{"formula": "K2MgTe2", "sg": "Ibam", "xc": "DFT-r2SCAN", "lattice thermal conductivity along the a axis at 300 K from the Boltzmann transport equation with r2SCAN [W/m-K]": 0.74, "lattice thermal conductivity along the b axis at 300 K (BTE, r2SCAN) [W/m-K]": 0.54, "κL along c at 300 K (r2SCAN-BTE) [W/m-K]": 1.15, "MFP below which phonons contribute 50% of κ_lat at 300 K (r²SCAN, BTE) [nm]": 14.0, "isotope-pure κph at T = 300 K, averaged over directions (BTE, r2SCAN) [W/m-K]": 0.83, "4-phonon to total scattering rate ratio for heat-carrying modes (phonon BTE, r2SCAN, 300 K) [%]": 16.1}